DFT results

Ba2YCu3O8 (P4/mmm, tetragonal) (under biaxial strain of -3% in the (001) plane) was studied in r2SCAN, where its elastic strain energy equals 26.02 meV atom⁻¹ and its half-trace of the in-plane stress tensor (compression negative) equals -11.73 GPa.
Within PBE, elpasolite Cs2LiYCl6 (Fm-3m) (-0.5% biaxial strain in the (110) plane) is found to have an elastic strain energy of 0.237 meV atom⁻¹ and a half-trace of the in-plane stress tensor (compression negative) of -0.190 GPa.
Within PBE, an ultrathin sheet of Sb2TaNbS8 (biaxial in-plane strain ε = +1%) is found to have an elastic strain energy of 2.197 meV atom⁻¹ and an average in-plane stress (tensile positive) of 0.869 N/m.
Within MACE-MPA-0 (machine-learned potential), CdSnO3 (Cm) (+2% biaxial strain in the (100) plane) is found to have an elastic strain energy of 9.372 meV atom⁻¹ and a half-trace of the in-plane stress tensor (compression negative) of 5.508 GPa.
Within PET-OMat-S (machine-learned potential), Ti2CN (P4/mmm, tetragonal) (under biaxial strain of +1.5% in the (100) plane) is found to have an elastic strain energy of 7.250 meV atom⁻¹ and a half-trace of the in-plane stress tensor (compression negative) of 7.763 GPa.
Within SevenNet-l3i5 (machine-learned potential), Nb2CN (P4/mmm, tetragonal) (sheared by +1.5% between the [110] and [001] axes) is found to have an elastic strain energy of 0.582 meV atom⁻¹ and a shear stress of 1.107 GPa.
ordered ZnS0.5Se0.5 (P3m1, trigonal) (ε_biax = +2.4% in the (0001) plane, all other strains zero) was studied in PET-OMAD-S (machine-learned potential), where its elastic strain energy equals 11.55 meV atom⁻¹ and its half-trace of the in-plane stress tensor (compression negative) equals 3.530 GPa.
Within r2SCAN, Sn2SiGeO8 (P1, triclinic) (under biaxial strain of +1.6% in the (010) plane) is found to have an elastic strain energy of 1.398 meV atom⁻¹ and a half-trace of the in-plane stress tensor (compression negative) of 0.801 GPa.
Within PET-MAD-S 1.6 (machine-learned potential), BaSb2 (P21/m) (-2.4% uniaxial strain along [001]) (remark: doubtful: it relaxed to a cell whose proportions differ from the given one's by over 8%) is found to have an elastic strain energy of 1.319 meV atom⁻¹ and a stress along the uniaxial loading direction (positive for tension) of -0.527 GPa.
Within MACE-MPA-0 (machine-learned potential), CaIn2Si2 (P4mm, tetragonal) (under biaxial strain of +2% in the (001) plane) is found to have an elastic strain energy of 2.277 meV atom⁻¹ and a half-trace of the in-plane stress tensor (compression negative) of 0.606 GPa.
Sn2GeSi7 (Cm) (-2% biaxial strain in the (010) plane) was studied in PET-OMat-S (machine-learned potential), where its elastic strain energy equals 9.387 meV atom⁻¹ and its half-trace of the in-plane stress tensor (compression negative) equals -3.225 GPa.
Within r2SCAN, iron(III) sulfide (R-3c, rhombohedral) (uniaxially strained by +3% along [0001]) is found to have an elastic strain energy of 6.832 meV atom⁻¹ and a stress along the uniaxial loading direction (positive for tension) of 4.781 GPa.